First-principles data

| crystal | system | functional | remark | ¹¹⁵In quadrupolar coupling constant C_Q [MHz] |
|---|---|---|---|---|
| low-density amorphous InGaZnO$_4$ (4.75 g/cm³) | In atom (bonded to 5 O; 3.77 Å from the defect) at an O vacancy (charge 0; the missing O was bonded to 2 In and 1 Ga; nearest metals In at 1.7 Å, Ga at 1.7 Å, In at 1.8 Å, Zn at 3.4 Å and In at 3.8 Å) | LAK on r2SCAN geometries | such values missed their lab check, which had only other elements; a learned potential made the glass | -42 |